DFT results

Compound  Symmetry  System  expt.  Theory  Result
NaFeAs  P4/nmm  at 300 K  -  r²SCAN  median MFP of heat-carrying phonons 21 nm; median heat-carrier speed 2.2 km/s; median lifetime of heat-carrying phonons 9.1 ps
scheelite-type strontium chromate(VI)  -  -  SrCrO4 (P21/c): refractive index = 2.01  r²SCAN  ε$_∞$ 3.56; lattice contribution to the permittivity ε$_{latt}$ 7.14; refractive index 1.89; birefringence 0.017; below-gap reflectance 0.095; optical polarizability 9.13 Å³ per formula unit